[OFR2] cubic CsKNaUCl₆ [F4̄3m, No. 216] (remark: doubtful: the cell and its end members may not have kept one structure): energy of mixing from Cs2NaUCl6 and K2NaUCl6 in the Fm-3m structure = 0.591 meV/atom